{"compound": "In-Ga-Zn oxide (amorphous, 1:1:2 metal atomic ratio)", "system": "O atom (bonded to 1 In and 2 Zn; to 2 In and 2 Zn without the defect; 3.56 Å from the defect) at an O vacancy holding one H (charge -1; as H on metal; the missing O was bonded to 2 In and 2 Zn; nearest metals Zn at 1.7 Å, Zn at 2.0 Å, In at 2.1 Å, In at 2.1 Å and In at 3.1 Å)", "method": "r²SCAN", "remark": "not checked against measurements; a learned potential made the glass; it may ionize in a larger cell; metals trap two of the electrons, and in HSE06 such forms are almost never as stable as charge +1; without the cell's charged background, about 0.2 eV higher per unit of positive charge; with the core hole its sign may differ", "initial-state O 1s binding-energy shift (relative to its element's mean in the defect-free film) [eV]": -0.05, "initial-state O 1s binding-energy shift (relative to the same atom without the defect) [eV]": -0.39}